Li2BaSi (space group Pmmn) by r²SCAN => maximum ρλ over the transport axes 298 ×10⁻¹⁶ Ω m²
IrFr₅O₆ (space group C2/m) by r²SCAN => maximum ρλ over the transport axes 362 ×10⁻¹⁶ Ω m², spin polarization P of the electric current 100 %
Co₂SrP₂N (space group I4/mmm) by r²SCAN => maximum ρλ over the transport axes 24.4 ×10⁻¹⁶ Ω m², spin polarization P of the electric current 13 %
ZrPd12Bi3 (space group P4/mmm) by r²SCAN => maximum ρλ over the transport axes 28.5 ×10⁻¹⁶ Ω m²